Computed values

| formula | space group | functional | formation energy from the elements [eV per atom] | expt. |
|---|---|---|---|---|
| Th₂Pt₂In | Immm, orthorhombic | r2SCAN | -1.02 | - |
| K₃CoF₆ | P2₁/c, monoclinic | r2SCAN | -2.76 | - |
| RbAsO₂ | Ibam, orthorhombic | r2SCAN+rVV10 | -1.65 | - |
| Ba₂GeSe₄ | P2₁/m, monoclinic | PBE | -1.34 | - |
| ordered Na₀.₅Li₀.₅TaO₃ | Pmn2₁, orthorhombic | r2SCAN | -2.90 | - |
| A15 Ti₃Au | - | r2SCAN | -0.39 | - |
| Na2LiCuSe2 | Ibam | PBE | -0.89 | - |
| CaCdC | F4̄3m, cubic | r2SCAN | 1.14 | - |
| Ag2AuIn6 | I4/mmm | r2SCAN | -0.14 | - |
| Hf₃N₄ | P2/m, monoclinic | PBE | -1.49 | - |
| SrNiO₂ | Cmcm, orthorhombic | PBE | -1.79 | - |
| NaCaCo2F7 | Imma | r2SCAN+U | -2.98 | - |
| SiBPO₆ | P2₁2₁2₁, orthorhombic | r2SCAN | -2.63 | - |
| Li₂Pt(OH)₆ | P3̄1m, trigonal | r2SCAN+rVV10 | -1.17 | - |
| SrCO₃ | P2₁/m, monoclinic | HSE06 | -2.35 | SrCO3 (Pnma): formation enthalpy -1220.1 kJ/mol (298 K) |
| Li₂TlPS₄ | I4̄2m, tetragonal | r2SCAN+rVV10 | -0.89 | - |
| GdIr₅B₃ | Pm, monoclinic | r2SCAN | -0.45 | - |
| LiZrFe₄Co₆ | P4/mmm, tetragonal | PBE | -0.05 | - |
| Ba₂MnO₄ | I4/mmm, tetragonal | r2SCAN+rVV10 | -2.74 | - |
| double perovskite NaLaMgTeO₆ | - | r2SCAN | -2.42 | - |
| LiCdBO₃ | P1̄, triclinic | r2SCANh | -2.16 | - |
| Sr₄MnO₅ | C2, monoclinic | r2SCAN+U | -2.77 | - |
| Ra(PF₆)₂ | R3̄m, rhombohedral | r2SCAN+rVV10 | -3.16 | - |
| YGe₃ | Pm3̄m, cubic | r2SCAN | -0.33 | - |